| Crystal | Functional | Remark | Log10 of the high-pressure rate constant in s⁻¹ (200 °C) | Log10 of the high-pressure rate constant in s⁻¹ (300 °C) | Log10 of the high-pressure rate constant in s⁻¹ (400 °C) |
|---|---|---|---|---|---|
| gas-phase reaction ZnHEt → ZnH2 + C2H4 | transition-state theory on r2SCAN-D4//PBE0-D3(BJ) | not checked against measurements | -5.9 | -2.6 | -0.3 |
| gas-phase reaction In(NiPr2)3 → InH(NiPr2)2 + iPrN=CMe2 | transition-state theory on PBE0-D3(BJ) | not checked against measurements | -1.7 | 0.9 | 2.7 |
| the gas-phase reaction SnH3(tBu) → SnH2 + isobutane | transition-state theory on ωB97M(2)//PBE0-D3(BJ) | not checked against measurements | -11.5 | -7.0 | -3.9 |
| the gas-phase reaction ZnH(OtBu) → Zn + tBuOH | transition-state theory on CCSD(T)//PBE0-D3(BJ) | not checked against measurements | -14.5 | -9.5 | -6.0 |
| gas-phase reaction Si(OMe)3(OtBu) → Si(OH)(OMe)3 + Me2C=CH2 | transition-state theory on r2SCAN-D4//PBE0-D3(BJ) | not checked against measurements | -9.0 | -4.9 | -2.1 |
| gas-phase reaction Si(NHMe)(NMe2)3 → SiH(NMe2)3 + HN=CH2 | transition-state theory on r2SCAN-D4//PBE0-D3(BJ) | not checked against measurements | -22.6 | -16.5 | -12.2 |
| gas-phase reaction SiH3(OiPr) → SiH4 + Me2CO | transition-state theory on PBE0-D3(BJ) | not checked against measurements | -17.2 | -12.0 | -8.3 |
| gas-phase reaction ZnH(NMe2) → ZnH2 + MeN=CH2 | transition-state theory on ωB97M(2)//PBE0-D3(BJ) | not checked against measurements | -6.2 | -2.7 | -0.2 |
| the gas-phase reaction GaCl2(NHMe) → GaHCl2 + HN=CH2 | transition-state theory on ωB97M-V//PBE0-D3(BJ) | not checked against measurements | -8.0 | -4.3 | -1.8 |
| gas-phase reaction Sn(iPr)4 → SnH(iPr)3 + propene | transition-state theory on PBE0-D3(BJ) | not checked against measurements | -20.5 | -14.6 | -10.3 |
| the gas-phase reaction Hf(NHiPr)(NMe2)3 → Hf(NH2)(NMe2)3 + propene | transition-state theory on ωB97M-V//PBE0-D3(BJ) | not checked against measurements | -18.9 | -13.3 | -9.3 |
| gas-phase reaction PH2I → PH + HI | transition-state theory on PBE0-D3(BJ) | not checked against measurements; the products need a change of spin | -14.4 | -9.2 | -5.6 |
| gas-phase reaction Ti(NEtMe)(OMe)3 → TiH(OMe)3 + MeN=CHMe | transition-state theory on CCSD(T)//PBE0-D3(BJ) | not checked against measurements | -7.3 | -3.8 | -1.3 |
| the gas-phase reaction Hf(NEtMe)4 → HfH(NEtMe)3 + MeN=CHMe | transition-state theory on ωB97M-V//PBE0-D3(BJ) | not checked against measurements; the saddle lies below the separated products | -5.2 | -2.0 | 0.3 |
| gas-phase reaction P(NEtMe)3 → PH(NEtMe)2 + MeN=CHMe | transition-state theory on PBE0-D3(BJ) | not checked against measurements | -14.8 | -9.9 | -6.4 |
| gas-phase reaction Be(NMe2)2 → BeH(NMe2) + MeN=CH2 | transition-state theory on PBE0-D3(BJ) | not checked against measurements; the saddle lies below the separated products | -5.0 | -1.7 | 0.6 |
| gas-phase reaction Mo(NtBu)2(StBu)2 → Mo(NtBu)2(SH)(StBu) + Me2C=CH2 | transition-state theory on ωB97M-V | not checked against measurements | -8.8 | -4.8 | -1.9 |
| gas-phase reaction ZrCl3(NiPr2) → ZrCl3(NHiPr) + propene | transition-state theory on ωB97M(2)//PBE0-D3(BJ) | not checked against measurements | -16.4 | -11.0 | -7.3 |
| gas-phase reaction InMe2(OMe) → InHMe2 + HCHO | transition-state theory on ωB97M(2)//PBE0-D3(BJ) | not checked against measurements; the saddle lies below the separated products | -1.5 | 1.1 | 2.9 |
| gas-phase reaction Si(NEtMe)(OMe)3 → SiH(OMe)3 + MeN=CHMe | transition-state theory on CCSD(T)//PBE0-D3(BJ) | not checked against measurements | -21.7 | -15.6 | -11.3 |
| gas-phase reaction Hf(NMe2)4 → HfH(NMe2)3 + MeN=CH2 | transition-state theory on CCSD(T)//PBE0-D3(BJ) | not checked against measurements; the saddle lies below the separated products | -6.9 | -3.5 | -1.0 |
| gas-phase reaction Zr(NiPr2)(OMe)3 → Zr(NHiPr)(OMe)3 + propene | transition-state theory on r2SCAN-D4//PBE0-D3(BJ) | not checked against measurements | -16.5 | -11.4 | -7.8 |
| gas-phase reaction Te(NHMe)2 → TeH(NHMe) + HN=CH2 | transition-state theory on ωB97M(2)//PBE0-D3(BJ) | not checked against measurements | -9.8 | -5.7 | -2.9 |
| gas-phase reaction InMe2(iBu) → InHMe2 + Me2C=CH2 | transition-state theory on PBE0-D3(BJ) | not checked against measurements | -2.2 | 0.4 | 2.3 |
| gas-phase reaction WHF5 → WF4 + HF | transition-state theory on r2SCAN-D4//PBE0-D3(BJ) | not checked against measurements | -3.7 | -0.6 | 1.6 |
| gas-phase reaction Al(NEtMe)3 → Al(NHMe)(NEtMe)2 + C2H4 | transition-state theory on PBE0-D3(BJ) | not checked against measurements | -17.4 | -12.0 | -8.2 |
| gas-phase reaction TeH(NEt2) → TeH(NHEt) + C2H4 | transition-state theory on CCSD(T)//PBE0-D3(BJ) | not checked against measurements | -15.2 | -10.2 | -6.6 |
| the gas-phase reaction MoO(NMe2)4 → Mo(O)H(NMe2)3 + MeN=CH2 | transition-state theory on CCSD(T)//PBE0-D3(BJ) | not checked against measurements | -6.7 | -3.3 | -1.0 |
| gas-phase reaction W(O)HF3 → WOF2 + HF | transition-state theory on r2SCAN-D4//PBE0-D3(BJ) | not checked against measurements | -11.7 | -7.2 | -4.1 |
| the gas-phase reaction ZnCl(NEtMe) → ZnCl(NHMe) + C2H4 | transition-state theory on r2SCAN-D4//PBE0-D3(BJ) | not checked against measurements | -15.1 | -10.1 | -6.6 |
| gas-phase reaction GaCl2(OMe) → GaHCl2 + HCHO | transition-state theory on r2SCAN-D4//PBE0-D3(BJ) | not checked against measurements | -4.1 | -1.2 | 1.0 |
| gas-phase reaction BiH2(iBu) → BiH + isobutane | transition-state theory on r2SCAN-D4//PBE0-D3(BJ) | not checked against measurements; the products need a change of spin | -2.2 | 0.6 | 2.5 |